When Ga on As's site next to Si on As's site in zinc-blende GaAs (space group F-43m) (charge -1) is calculated with r2SCAN (remark: such values missed their lab check; one k-point can split like atoms by about 0.3 eV), the initial-state As 3d core-level binding-energy shift relative to the perfect crystal, averaged over 2 atoms 3.5 Å from the defect center is -0.39 eV, the initial-state As 3d core-level binding-energy shift relative to the perfect crystal, averaged over 2 atoms 5.2 Å from the defect center is -0.24 eV, the initial-state As 3d core-level binding-energy shift relative to the perfect crystal, averaged over 2 atoms 5.3 Å from the defect center is -0.23 eV and the initial-state shift in As 3d core-electron binding energy (ΔCEBE) from its perfect-crystal value, for a single atom 5.9 Å from the defect center is -0.13 eV.